Calculated properties

Q: What does r²SCAN give for Ga3AlPBi3 (space group Pmm2)?
A: The theoretical density is 6.481 g/cm3, the mean NN distance is 2.564 Å, the a-axis length is 4.310 Å, the b is 8.680 Å, the unit cell dimension c is 6.123 Å and the mean separation ⟨d⟩ between bismuth and its 4 closest neighbors is 2.727 Å.

Task: estimate the r²SCAN result for AlInS2Se (space group Cc).
Answer: theoretical density 3.410 g/cm3, mean NN distance 2.336 Å, a-axis length 10.20 Å, b 10.01 Å, unit cell dimension c 7.165 Å and cell angle beta (conventional cell) 130.7 deg